First-principles data

palladium monosilicide (PdSi) in Pnma, free-standing [001] NW (diameter 0.61 nm), 12 atoms per unit cell, composition Pd₆Si₆ by RPBE on rescaled r2SCAN geometries (remark: not checked against measurements) -> excess energy with respect to bulk at 0 K 0.780 eV/atom, excess energy normalized by the nominal surface area at 0 K 1.25 J/m^2
Os2Al3 in I4/mmm, free-standing 1.06 nm diameter [100] nanowire, 20 atoms per repeat, as Al12Os8 by PBEsol on rescaled r2SCAN geometries (remark: not checked against measurements) -> excess energy with respect to bulk at 0 K 0.871 eV/atom, excess energy normalized by the nominal surface area at 0 K 2.71 J/m^2